CsAgPO4 (Cmme, orthorhombic) | DFT-HSE06 | net magnetization 0.00 μB/atom
Li3Ga3SnGe2 (P6_3mc, hexagonal) | DFT-r2SCAN | calculated band-gap energy 0.00 eV